Simulation summary

According to LAK on r2SCAN geometries, an O atom (bonded to 3 In and 1 Zn; 3.89 Å from the defect) at interstitial H (charge -1; as a hydroxyl; nearest metals Zn at 2.2 Å, In at 2.4 Å, In at 2.6 Å, Zn at 2.7 Å and Zn at 2.8 Å) in amorphous In-Ga-Zn oxide (In:Ga:Zn = 2:1:3) (remark: such values missed their lab check; a learned potential made the glass; it may ionize in a larger cell; metals trap two of the electrons, and in HSE06 such forms are almost never as stable as charge +1) has a C_Q (e²qQ/h) of ¹⁷O of 2.27 MHz.
According to HSE06 on r2SCAN geometries, an O atom (bonded to 4 In; to 5 In without the defect; 2.83 Å from the defect) at an O vacancy (charge 0; the missing O was bonded to 3 In and 1 Ga; nearest metals Ga at 1.6 Å, In at 2.0 Å, In at 2.3 Å, In at 2.7 Å and Ga at 3.4 Å) in amorphous In-Ga oxide (In:Ga = 3:1) (remark: such values missed their lab check; a learned potential made the glass; it may ionize in a larger cell) has a C_Q (e²qQ/h) of ¹⁷O of -1.98 MHz.
According to r2SCAN meta-GGA, an O atom (bonded to 1 In, 1 Ga and 2 Zn; to 1 In, 2 Ga and 1 Zn without the defect; 3.92 Å from the defect) at interstitial H (charge +1; as a hydroxyl; nearest metals Zn at 2.4 Å, Zn at 2.4 Å, Zn at 2.5 Å, In at 2.8 Å and Ga at 2.8 Å) in a-In–Ga–Zn–O with cation ratio In:Ga:Zn = 1:3:6 (remark: such values missed their lab check; a learned potential made the glass; includes a lasting rearrangement of the glass) has a C_Q (e²qQ/h) of ¹⁷O of -2.02 MHz and an EFG tensor asymmetry of 0.84.
At the r2SCAN with semicore states level, an O atom (bonded to 3 In and 1 Zn at 2.06 to 2.37 Å) in a-In–Ga–Zn–O with cation ratio In:Ga:Zn = 3:1:1 (pristine, quenched model 6) (remark: such values missed their lab check; a learned potential made the glass) shows a C_Q (e²qQ/h) of ¹⁷O of 2.66 MHz.
According to r2SCAN meta-GGA, an O atom (bonded to 4 In; to 3 In without the defect; 2.92 Å from the defect) at an O vacancy (charge +2; the missing O was bonded to 2 In, 1 Ga and 1 Zn; nearest metals Ga at 2.0 Å, In at 2.1 Å, Zn at 2.2 Å, In at 2.2 Å and In at 3.4 Å) in a-In–Ga–Zn–O with cation ratio In:Ga:Zn = 3:2:1 (remark: such values missed their lab check; a learned potential made the glass) has a C_Q (e²qQ/h) of ¹⁷O of -3.55 MHz and an EFG tensor asymmetry of 0.87.
At the LAK on r2SCAN geometries level, an O atom (bonded to 3 In at 2.02 to 2.09 Å) in amorphous indium-gallium oxide (1:1 In:Ga) (pristine, quenched model 6) (remark: such values missed their lab check; a learned potential made the glass) shows a C_Q (e²qQ/h) of ¹⁷O of 4.10 MHz.
According to r2SCAN meta-GGA, an O atom (bonded to 1 In, 1 Ga and 2 Zn; 3.33 Å from the defect) at interstitial H (charge +1; as a hydroxyl; nearest metals In at 2.4 Å, In at 2.4 Å, Ga at 2.4 Å, Zn at 2.6 Å and Zn at 3.2 Å) in amorphous In-Ga-Zn oxide (In:Ga:Zn = 3:1:2) (remark: such values missed their lab check; a learned potential made the glass) has a C_Q (e²qQ/h) of ¹⁷O of -2.08 MHz and an EFG tensor asymmetry of 0.09.
At the HSE06 on r2SCAN geometries level, an O atom (bonded to 3 Ga; 3.03 Å from the defect) at interstitial H (charge -1; as H on metal; nearest metals Ga at 1.5 Å, Ga at 2.5 Å, Ga at 2.8 Å, Ga at 3.0 Å and Ga at 3.2 Å) in amorphous Ga2O3 (remark: such values missed their lab check; a learned potential made the glass; usually not the lowest form at this charge; includes a lasting rearrangement of the glass) shows a C_Q (e²qQ/h) of ¹⁷O of 6.68 MHz.